Within r2SCAN, CaLaPd$_5$Sn$_2$ intermetallic in P4/mmm, #123 is found to have an interband imaginary permittivity ε″ at 3 eV of 8.5 and an interband imaginary permittivity ε″ at 5 eV of 6.2.
Within r2SCAN, Pd$_4$Cu$_5$Au$_2$ intermetallic in C2/m, #12 is found to have an interband imaginary permittivity ε″ at 3 eV of 10 and an interband imaginary permittivity ε″ at 5 eV of 5.4.
Within r2SCAN, Mg$_8$RhBi$_2$ intermetallic in C2/m, #12 is found to have an interband imaginary permittivity ε″ at 3 eV of 17 and an interband imaginary permittivity ε″ at 5 eV of 4.4.
Zr$_2$Cu$_3$Zn$_4$ intermetallic in Fmmm, #69 was studied in r2SCAN, where its interband imaginary permittivity ε″ at 3 eV equals 12 and its interband imaginary permittivity ε″ at 5 eV equals 7.6.